{"formula": "Ga2SiO5", "sg": "Pnnm, #58", "xc": "r2SCAN", "magnetization M [μB per atom]": 0.00}
{"formula": "TlSr2CaCu2O7", "sg": "P4/mmm, #123", "xc": "r2SCAN", "magnetization M [μB per atom]": 0.00}